DFT results

With r²SCAN+rVV10 with PBEsol's Born charges and ε∞, we obtain for a TiO2/HfO2 superlattice (rutile phase, (101) stacking) (1 and 3 cation planes in turn, stress-free, space group Pc, the ideal rutile cell's axes, single domain at 0 K and fixed strain) (remark: this method missed its lab check; the cell is polar, so this may be a frozen ferroelectric's response; undoped rutile TiO2 comes out much too soft) a minimum eigenvalue of the total (electronic + ionic) dielectric tensor of 28.1, a middle principal value of the diagonalised static permittivity tensor of 33.8 and an ε_static (largest eigenvalue) of 35.0.
With PBEsol, we obtain for perovskite PbTiO3 ((111) film at -2% biaxial strain, space group P1, pseudocubic axes a ≤ b ≤ c, single domain at 0 K and fixed strain) (remark: the same calculation in r2SCAN+rVV10 missed its lab check; functionals give different space groups; the cell is polar, so this may be a frozen ferroelectric's response) a minimum eigenvalue of the total (electronic + ionic) dielectric tensor of 37.2, a middle principal value of the diagonalised static permittivity tensor of 224 and an ε_static (largest eigenvalue) of 293.
Calculations on an anatase TiO2 supercell of 16 formula units with 2 In and 1 Mo substituting for Ti (stress-free C2 cell, most stable atomic arrangement found, axes from the ideal anatase lattice (a ≤ b), evaluated for a single domain at 0 K with strain clamped) with PBEsol (remark: the same calculation in r2SCAN+rVV10 missed its lab check; functionals disagree over twofold along one direction; functionals disagree on whether it's polar; the cell is polar, so this may be a frozen ferroelectric's response) yield a minimum eigenvalue of the total (electronic + ionic) dielectric tensor of 24.8, a middle principal value of the diagonalised static permittivity tensor of 58.8 and an ε_static (largest eigenvalue) of 63.3.
With LDA, we obtain for anatase TiO2 with 2 W_Ti + 1 Ti vacancy per 16 f.u. (stress-free C2 cell, most stable atomic arrangement found, axes from the ideal anatase lattice (a ≤ b), evaluated for a single domain at 0 K with strain clamped) (remark: the same calculation in r2SCAN+rVV10 missed its lab check) a minimum eigenvalue of the total (electronic + ionic) dielectric tensor of 23.0, a middle principal value of the diagonalised static permittivity tensor of 51.1 and an ε_static (largest eigenvalue) of 54.1.
Calculations on Ruddlesden-Popper Sr4Ti3O10 with 2 Ti replaced by Zr per 2 formula units (most stable ordering found, relaxed to zero stress, space group P21/c, a ≤ b in the undistorted Ruddlesden-Popper cell, single domain at 0 K, clamped lattice) with LDA (remark: the same calculation in r2SCAN+rVV10 missed its lab check; the Ruddlesden-Popper cell can't hold tilts that may lower it; functionals disagree over twofold along one direction) yield a minimum eigenvalue of the total (electronic + ionic) dielectric tensor of 26.6, a middle principal value of the diagonalised static permittivity tensor of 127 and an ε_static (largest eigenvalue) of 129.
With LDA, we obtain for rutile-phase TiO2 containing 3 Ta and 1 Li in place of Ti atoms per 16 formula units (lowest-energy ordering found, stress-free Cm structure, ideal rutile setting with a ≤ b, clamped single-domain response at 0 K) (remark: the same calculation in r2SCAN+rVV10 missed its lab check; the rutile cell can't hold a distortion that may lower it; functionals disagree on how polar it is; the cell is polar, so this may be a frozen ferroelectric's response; undoped rutile TiO2 comes out much too soft) a minimum eigenvalue of the total (electronic + ionic) dielectric tensor of 115, a middle principal value of the diagonalised static permittivity tensor of 188 and an ε_static (largest eigenvalue) of 600.
Calculations on perovskite SrTiO3 with 1 Bi for Sr and 1 Sc for Ti in 8 formula units (one quasi-random cell, stress-free, space group R3, pseudocubic axes a ≤ b ≤ c, single domain at 0 K and fixed strain) with r²SCAN+rVV10 with PBEsol's Born charges and ε∞ (remark: this method missed its lab check; the cell is polar, so this may be a frozen ferroelectric's response; omits the quantum motion that keeps real SrTiO3 non-polar) yield a minimum eigenvalue of the total (electronic + ionic) dielectric tensor of 42.8, a middle principal value of the diagonalised static permittivity tensor of 84.5 and an ε_static (largest eigenvalue) of 84.5.
With PBEsol, we obtain for Zn-doped rock-salt CaO (8 Zn replacing Ca in 16 formula units) (single quasirandom supercell, lattice fixed at its zero-stress parameters, P1 symmetry, a ≤ b ≤ c in pseudocubic notation, single-domain state at 0 K) (remark: the same calculation in r2SCAN+rVV10 missed its lab check) a minimum eigenvalue of the total (electronic + ionic) dielectric tensor of 17.5, a middle principal value of the diagonalised static permittivity tensor of 19.9 and an ε_static (largest eigenvalue) of 22.3.